DFT results

boron phosphide (BP) [P-6m2], biaxially strained by -2% in the (0001) plane; DFT (LDA) (remark: doubtful: the k-points may have missed a band edge, or a crossing of bands); reciprocal of the direction-averaged inverse hole effective mass: 0.165 mₑ
SnPt2S2Te3Se, sheet; DFT-PBEsol; reciprocal of the direction-averaged inverse hole effective mass: 0.811 mₑ
CdZn3S2Se2 [P3m1], biaxially strained by -1.2% in the (0001) plane; DFT-PBE; reciprocal of the direction-averaged inverse hole effective mass: 0.333 mₑ; E_strain: 2.614 meV/atom; mean biaxial stress (tension positive): -1.369 GPa
CsCdBr3 [P63/mmc], +1% uniaxial strain along [0001]; DFT-PBEsol (remark: doubtful); reciprocal of the direction-averaged inverse hole effective mass: 0.923 mₑ
WMoTe4, nanosheet, isotropic in-plane strain of +2%; DFT-PBEsol; reciprocal of the direction-averaged inverse hole effective mass: 0.494 mₑ; E_strain: 9.184 meV/atom; average in-plane stress (tensile positive): 2.061 N/m
W2Mo2SeTe7 [P3m1], biaxially strained by -3% in the (0001) plane, cell otherwise fixed; optB88-vdW; reciprocal of the direction-averaged inverse hole effective mass: 0.738 mₑ; E_strain: 25.12 meV/atom; mean biaxial stress (tension positive): -5.399 GPa
niobium oxytrichloride (NbOCl3) [P42/mnm], at a pressure of 4.5 GPa; DFT (LDA); reciprocal of the direction-averaged inverse hole effective mass: 1.028 mₑ
LiBGeO4 [I-4], +2.4% biaxial strain in the (001) plane, other dimensions held; r2SCAN+D3(BJ) (remark: doubtful); reciprocal of the direction-averaged inverse hole effective mass: 3.164 mₑ
BaCaTi2O6 [Amm2]; mBJ; reciprocal of the direction-averaged inverse hole effective mass: 1.496 mₑ
sodium metasilicate (Na2SiO3) [Cmc21]; DFT-PBEsol (remark: doubtful); reciprocal of the direction-averaged inverse hole effective mass: 3.189 mₑ
spinel cadmium aluminate [Fd-3m], +1.6% [001] uniaxial strain; PBEsol+D3(BJ) (remark: doubtful); reciprocal of the direction-averaged inverse hole effective mass: 0.987 mₑ
YGaN2 [R-3m]; optB88-vdW; reciprocal of the direction-averaged inverse hole effective mass: 0.669 mₑ; Hill-averaged shear modulus G_H: 41.89 GPa; Hill-averaged Young's modulus: 116.2 GPa; elastic modulus C11: 296.4 GPa; elastic modulus C12: 128.1 GPa
antifluorite Mg2Sn [Fm-3m], at 6 GPa; DFT-r2SCAN; reciprocal of the direction-averaged inverse hole effective mass: 0.201 mₑ; melting temperature T_m: 956.3 K [measured: Mg2Sn (CaF2 type, Fm-3m) at ambient pressure: hole mass 1.3 m_e (two degenerate upper valence bands, single value); Mg2Sn (fcc, Fm-3m) at ambient pressure: melting point 1045 K]
15R-ZnS [R3m]; mBJ; reciprocal of the direction-averaged inverse hole effective mass: 0.591 mₑ [measured: ZnS (phase not stated): hole mass 0.58 m_e (300 K, zincblende and wurtzite not distinguished)]
SnGeC2 [Cm], biaxially strained by -0.5% in the (001) plane; optB88-vdW; reciprocal of the direction-averaged inverse hole effective mass: 0.377 mₑ
CdHgBr4, nanosheet, uniaxially strained in-plane by +1.6%, normal to a shortest lattice vector; DFT-PBE (remark: doubtful); reciprocal of the direction-averaged inverse hole effective mass: 1.042 mₑ
GaAlN2 [Pm]; DFT-PBEsol; reciprocal of the direction-averaged inverse hole effective mass: 0.630 mₑ
CdZnSe2 [P-4m2], biaxially strained by +1% in the (001) plane; r2SCAN+rVV10; reciprocal of the direction-averaged inverse hole effective mass: 0.251 mₑ
Li3AgB4C4 [P2/m]; AM05; reciprocal of the direction-averaged inverse hole effective mass: 0.342 mₑ
titanium tetrachloride (TiCl4) [P2/c]; r2SCAN+D3(BJ) (remark: doubtful); reciprocal of the direction-averaged inverse hole effective mass: 1.440 mₑ
GeZr2O6 [C222]; DFT (LDA) (remark: doubtful); reciprocal of the direction-averaged inverse hole effective mass: 3.087 mₑ
Rb4GeS4 [P-43m], biaxially strained by -3% in the (001) plane; DFT-PBEsol (remark: doubtful); reciprocal of the direction-averaged inverse hole effective mass: 5.186 mₑ
BaSr2Ti2SnO9 [P3m1]; DFT-PBE (remark: doubtful); reciprocal of the direction-averaged inverse hole effective mass: 1.152 mₑ
cubic hafnium oxide; LDA (VWN); reciprocal of the direction-averaged inverse hole effective mass: 0.714 mₑ